When outward S diffusion at Mo(111) (θ = 1.9 S atoms nm⁻², segregation from the preferred site 2.15–4.3 Å deep to the preferred surface site) is calculated with RPBE on rescaled rev-vdW-DF2 geometries (remark: not checked against measurements; metastable, as a structure with a displaced host atom lies over 1 eV lower; the saddle leads to a state with a displaced host atom; not the effective barrier, as the route passes a lower minimum that would trap the atom), the transition-state energy relative to the initial state, excluding zero-point energy is 0.61 eV. We ran HSE06-D3(BJ)//r2SCAN+rVV10 on the reaction Hf(acnac)* + 3 F* → Hf vacancy + HfF3(acnac)(g) (acnac = 4-iminopent-2-en-2-olate) at a top Hf atom (originally bonded to 6 F; already out on the surface, 6.3 Å from its lattice site) on F-covered monoclinic HfO₂(1̄11), 18.3 F atoms/nm² (rebuilt surface structure, A_cell = 1.31 nm²) (remark: not checked against measurements; the surface has many rebuilt forms, and lower ones may exist; the surface is metastable, as it has a lower form) and found that its desorption energy of the etching product is 3.01 eV.